Simulation summary

Task: estimate the r2SCAN+D3(BJ) result for Nb substituting for Hf (Nb_Hf) in Hf2PSe2 (space group R-3m, No. 166) (1 out of 14).
Answer: density of states within about 0.4 eV of the Fermi level 0.254 states/eV per atom

Q: What does DFT-PBEsol give for Pd3Pt (space group P-6m2, No. 187)?
A: The density of states within about 0.4 eV of the Fermi level is 1.690 states/eV per atom.

Task: estimate the AM05 result for Hf substituting for Ta (Hf_Ta) (next to 4 Ta and 4 W) in W3Ta4 (space group R-3m, No. 166) (1 out of 16).
Answer: density of states within about 0.4 eV of the Fermi level 0.866 states/eV per atom

Q: What does r2SCAN+D3(BJ) give for Mo substituting for Hf (Mo_Hf) (3-fold site) in Hf3C2Si (space group P6_3/mmc, No. 194) (1 out of 18)?
A: The density of states within about 0.4 eV of the Fermi level is 0.273 states/eV per atom.